SevenNet-l3i5 (machine-learned potential) gives Al₃InO₆ (Cm) a cell volume per atom of 11 Å³ per atom.